Computed values

[r2SCAN + T-matrix and Boltzmann transport] 3C-carborundum, Br substituting for C (Br_C), +3 charge state, 1 × 10²⁰ defects per cm³, excluding phonon scattering by free carriers (remark: this method missed its lab check on dopants that give free carriers; the defect's scattering is probably a little low; may not be converged in the phonon mesh): reduction of the lattice thermal conductivity at 300 K = 60 %, added thermal resistivity at 300 K = 2.9 m K/kW